a free-standing (100) film of 16 cation layers cut from tetragonal (P42/nmc) ZrO2, indexed on a 3.6 × 3.6 × 5.2 Å cell, bare by r²SCAN+rVV10 (remark: the same calculation in HSE06 missed its lab check; the k-mesh can miss a band edge) → mean bulk-based ionization potential (IP) of the top and bottom surfaces 6.17 eV